DFT results

WNi2 [P6/mmm, No. 191] by BEEF-vdW (remark: without LO-TO splitting) -> highest phonon wavenumber at q = 0 (without LO–TO splitting) 311 1/cm
RbAgHgSe2 [C2/m, No. 12], nickel-on-silver substitution (NiAg), site fraction 1/6 by HSEsol (remark: doubtful) -> theoretical widest DOS gap near the Fermi level E_F 0.826 eV
YZnNiGe2 [I-4m2, No. 119], (100) surface plane, 8.0-Å-thick slab by r²SCAN -> average nearest-neighbor distance 2.498 angstrom, slab thickness d between the centres of the outermost atoms 6.971 angstrom, minimum distance between any two atoms 2.352 angstrom
AuCu5AgIn2 [Cm, No. 8] by r²SCAN -> mean bond length at the Ag site for 12-fold coordination 2.757 angstrom, mean bond length at the Cu site for 12-fold coordination 2.760 angstrom
WMo2VTe8 [Pmm2, No. 25], neutral vacant tellurium site (Va_Te) (site 3 of 4), periodic cell with 24 atoms by r²SCAN+rVV10 (remark: doubtful: the cell, or its vacuum, may be too small for this result) -> average DOS within approximately ±0.4 eV of the Fermi level 0.290 states/eV per atom, DOS spin polarization near E_F 6.78 %, net spin magnetic moment per cell 1.478 μ_B, largest atomic spin magnetic moment 1.783 μ_B
BaIr [R-3m, No. 166], neutral vacant barium site (VBa), 28-atom host supercell, Ba-rich regime by SOGGA11 (remark: doubtful: it includes the strain energy of another functional's geometry) -> E_form 2.28 eV
cubic TiAl3 by GGA-PBEsol -> average DOS within approximately ±0.2 eV of the Fermi level 0.592 states/eV per atom, mean magnitude of the group velocity on the Fermi surface 5.206 10⁵ m/s
YWO4 [Cmmm, No. 65] by MACE-MPA-0 (machine-learned potential) -> bulk modulus K 169 GPa
BaPd2Sb2 [P4/nmm], Pb substituting for Sb (4-fold site), 1 in 12 by GGA-PBEsol (remark: doubtful: it relaxed to a cell whose proportions differ from the given one's by over 8%) -> average DOS within approximately ±0.4 eV of the Fermi level 0.517 states/eV per atom
CsTlI4 [P21/c] by SCAN+rVV10 -> E_f -1.06 eV per atom
CaSn2S3 [I4/mmm, No. 139], (110) surface plane, 5.7-Å-thick slab by HSEsol -> theoretical min. direct gap 2.275 eV
YbH2O2Cl [P21/m, No. 11], (010) surface plane, 7.0-Å-thick slab by r²SCAN (remark: 4f levels left out) -> CBM depth below vacuum 2.24 eV
Ti3In, (001) film, about 10 Å thick ({10-10} on the underlying hexagonal axes), with Ga for the outermost In by DFT-LDA -> average DOS within approximately ±0.2 eV of the Fermi level 1.186 states/eV per atom
ScSi [Pnma, No. 62], (001) surface plane, 7.9-Å-thick slab by HSE -> WF 3.90 eV
ZrSnS2Te2 [P3m1, No. 156], bismuth-on-tin substitution (BiSn) (next to 6 S), site fraction 1/8 by DFT-LDA -> average DOS within approximately ±0.4 eV of the Fermi level 0.385 states/eV per atom
Ba3Au4Cu2 [C2/m, No. 12], (010) surface plane, 4.6-Å-thick slab by r²SCAN -> WF 3.27 eV